DFT results

monoclinic RuSr2NaO6 [P2_1/c, No. 14] was studied in HISS (remark: doubtful), where its calculated widest DOS gap near the Fermi level E_F equals 1.721 eV.
Within r2SCAN, trigonal Al3In3P2As4 [P3m1, No. 156] is found to have a calculated widest DOS gap near the Fermi level E_F of 1.065 eV and a calculated occupied-unoccupied gap of 1.065 eV.
monoclinic Cd2MgSeTe2 [Cm, No. 8] was studied in HSE12, where its calculated widest DOS gap near the Fermi level E_F equals 2.140 eV and its calculated occupied-unoccupied gap equals 2.140 eV.
Within HISS, a manganese-for-tungsten substitution in scheelite-type calcium tungstate (doped with 25% manganese) is found to have a calculated widest DOS gap near the Fermi level E_F of 3.099 eV, a calculated occupied-unoccupied gap of 3.099 eV, a net spin magnetic moment per cell of 1 μ_B and a maximum site-projected spin moment of 0.888 μ_B.
A neutral arsenic-on-indium antisite in trigonal ordered In0.5Al0.5As0.5Sb0.5 [P3m1, No. 156] (36-atom simulation cell) was studied in r²SCANh (remark: doubtful: the step to a band edge, which was taken from another method's bands, may not hold here), where its calculated widest DOS gap near the Fermi level E_F equals 0.809 eV and its calculated occupied-unoccupied gap equals 0.809 eV.
Within HSE06, a neutral germanium vacancy (site 1 of 4) in rhombohedral ordered Sn0.2Ge0.8S0.4Se0.6 [R3m, No. 160] (40-atom simulation cell) is found to have a calculated widest DOS gap near the Fermi level E_F of 0.233 eV and a calculated occupied-unoccupied gap of 0.000 eV.
A lanthanum-for-titanium substitution in half-Heusler PtTiGe [F-43m, No. 216] (1/8 substitution) was studied in HSE06 (remark: doubtful: the moment doesn't fit the electron count, so bands are partly filled on this k-mesh), where its calculated widest DOS gap near the Fermi level E_F equals 1.167 eV, its calculated occupied-unoccupied gap equals 0.000 eV, its net spin magnetic moment per cell equals 0.749 μ_B and its maximum site-projected spin moment equals 0.078 μ_B.
Measurements on Cu2MgSiS4 (Pmn21) find a band gap of 3.2 eV (orthorhombic). wurtzite-stannite Cu2MgSiS4 was studied in DD-RSH-CAM, where its calculated widest DOS gap near the Fermi level E_F equals 3.755 eV and its calculated occupied-unoccupied gap equals 3.755 eV.
In the lab, undoped Al2O3 (phase not stated) shows a band gap of 9.0 eV. Within HSE06, F substituting for O (site 8 of 9) in Al2O3 [Pm] (1 in 18) is found to have a calculated widest DOS gap near the Fermi level E_F of 4.763 eV and a calculated occupied-unoccupied gap of 0.000 eV.
Measurements on undoped LaGaO3 (orthorhombic perovskite, Pnma) find a band gap of 4.4 eV. Within DSH, an aluminum-for-gallium substitution in orthorhombic lanthanum gallate [Pnma, No. 62] (doped with 25% aluminum) is found to have a calculated widest DOS gap near the Fermi level E_F of 6.841 eV and a calculated occupied-unoccupied gap of 6.841 eV.
Within HLE17, a boron-for-gallium substitution in triclinic Al3Ga2InP6 [P1, No. 1] (1/6 substitution) is found to have a calculated widest DOS gap near the Fermi level E_F of 2.313 eV and a calculated occupied-unoccupied gap of 2.313 eV.
orthorhombic ZnSiO3 (zinc metasilicate) [Ibam, No. 72] was studied in HSE06, where its calculated widest DOS gap near the Fermi level E_F equals 5.409 eV and its calculated occupied-unoccupied gap equals 5.409 eV.